Simulation summary

PET-OMat-S (machine-learned potential) predicts that GaY2Si (Pm) has a highest Γ-point phonon frequency of the simulation cell of 288.9 cm⁻¹ and an E_mix (ref. YGa and YSi, both Cmcm) of -21.72 meV/atom.
DD-RSH-CAM gives caesium lead chloride (R-3c) (on the lattice of CsPbBr3) a theoretical bandgap of 4.4 eV.
DFT-r2SCAN gives CoLaH6 (R-3m) (remark: doubtful) a hole eff. mass (directional harmonic avg.) of 8.755 m0.
SevenNet-0 (machine-learned potential) predicts that CaLaAuCu (Amm2) has a softest optical mode frequency at q = 0 (negative if unstable) of 66.36 cm⁻¹.
DFT-PBEsol gives VNbTaSi6 (P2) (remark: without LO-TO splitting) a highest Γ-point phonon frequency of 427 cm⁻¹.
WC predicts that BaAuSn (P63/mmc) (remark: doubtful: it relaxed to a cell whose proportions differ from the given one's by over 8%) has a density of states within about 0.2 eV of the Fermi energy of 1.177 states/eV per atom.
DFT (LDA) predicts that CuLaO2 (P63/mmc) has a direction-averaged optical dielectric constant of 4.811, an orientationally averaged refractive index in the long-wavelength limit of 2.193 and a refractive index difference ne − no of -0.085.
SevenNet-l3i5 (machine-learned potential) predicts that AgPdSc (Fmm2) has a volume per atom of 18 Å³/atom.
evGW@r²SCAN gives AgHg2GaSe3S (Cm) a theoretical bandgap of 0.5 eV.
DFT-r2SCAN gives HfSc2MgN4 (P2/m) (+3% uniaxial strain along [100]) a maximum distance from Sc to its first-shell neighbors of 2.320 Å and an average Poisson strain of -0.513 %.
DFT-r2SCAN gives Ta3MoSnP3 (Amm2) an electron-phonon coupling strength λ of 0.605 and an electron mean free path at 300 K of 2.678 nm.
DFT-r2SCAN gives HgCa2F6 (Immm) a softest optical mode frequency at q = 0 (negative if unstable) of 97.59 cm⁻¹, a direction-averaged optical dielectric constant of 2.522 and an orientationally averaged refractive index in the long-wavelength limit of 1.588.
DFT-PBEsol gives ordered Mg0.25Hg0.25Zn0.5S (P3m1) (remark: doubtful) a direction-averaged optical dielectric constant of 6.309 and an orientationally averaged refractive index in the long-wavelength limit of 2.512.
evGW0@r²SCAN gives Al2NP (Pmn21) (-1.5% biaxial strain in the (001) plane) a theoretical direct band gap of 1.613 eV.
DFT-PBEsol gives Zn2SrCs2Se4 (C2/m) an ε(0) of 10.
DFT-PBEsol predicts that orthorhombic copper germanium selenide has a softest optical mode frequency at q = 0 (negative if unstable) of 51.68 cm⁻¹, a mean phonon thermal conductivity κph at a temperature of 300 K of 6.518 W/m·K and a mean phonon thermal conductivity κph at 300 K, excluding phonon-isotope scattering of 6.615 W/m·K. As measured, it has a thermal conductivity of 2.4 W/(m K) (polycrystal, 298 K).
DFT-r2SCAN predicts that In2Mg6C (P4/mmm) has a 300 K lattice-scattering resistivity in the basal plane of 10.12 μΩ-cm, a phonon contribution to the c-axis resistivity at 300 K of 24.84 μΩ-cm, an electron-phonon coupling strength λ of 0.313 and an electron mean free path at 300 K of 13.80 nm.
PBEsol+DMFT predicts that Fe4TiS4 (I4/m) has a theoretical bandgap of 0.0 eV.
HISS+SOC predicts that niobium digermanide (I4/mmm) has a softest optical mode frequency at q = 0 (negative if unstable) of 157.9 cm⁻¹.
DFT-r2SCAN predicts that ordered AlP0.5Sb0.5 (Pmc21) (-1.2% uniaxial strain along [001]) (remark: doubtful) has a direction-averaged optical dielectric constant of 8.992 and an orientationally averaged refractive index in the long-wavelength limit of 2.999.
PET-OMAD-S (machine-learned potential) predicts that SnRbH (Ama2) (on the lattice of KSnH) has a softest optical mode frequency at q = 0 (negative if unstable) of 52.28 cm⁻¹.
DFT-PBEsol gives NiAl4Ga (P4/mmm) a density of states within about 0.2 eV of the Fermi energy of 0.258 states/eV per atom.
SCAN+rVV10 gives KCsLiVTe4 (I-4) a hole eff. mass (directional harmonic avg.) of 1.352 m0.
PET-OMAD-S (machine-learned potential) predicts that TaLiO2 (P63/mmc) has a volume per atom of 9 Å³/atom.
DFT-r2SCAN predicts that Ga3Y2N5 (Imm2) has a softest optical mode frequency at q = 0 (negative if unstable) of 116.2 cm⁻¹.
rev-vdW-DF2 predicts that SnHfS2Te2 (P3m1) has a theoretical bandgap of 0.0 eV.
PET-OMat-S+D3(BJ) (machine-learned potential) predicts that ordered SrS0.5Se0.5 (R-3m) has an energy relative to the P4/mmm phase of -9.07 meV/atom.
vdW-DF3-opt1 gives Ag2Si (P4/nmm) an E_f of 0.3 eV/atom.
LDA+SOC gives Zn4AuPt3 (P4/mmm) a density of states within about 0.2 eV of the Fermi energy of 0.258 states/eV per atom.
DFT-PBEsol predicts that Sr4SnSe5 (R-3m) has a volume per atom of 29 Å³/atom.
DFT (LDA) predicts that trichromium silicide (Fm-3m) (on the lattice of Co3Si) has a net magnetic moment μ of 0.0 μ_B/atom.
BLYP+U predicts that Bi2CuF8 (C2/m) has a largest atomic spin magnetic moment of 0.837 Bohr magnetons.